Simulation summary

DFT (r2SCAN) run on Mg5Au2Sn2 (Cmce) finished: average Bader charge of Mg = 1.55 e, average Bader charge of Au = -2.23 e, average Bader charge of Sn = -1.64 e